When diffusion of tungsten atoms along the Σ9 coincidence-site-lattice symmetric tilt boundary (221)[1-10] in fcc iridium is calculated with RPBE (remark: the same calculation in r2SCAN missed its lab check), the segregation energy from its most stable site in bulk Ir (negative if bound) is -0.18 eV.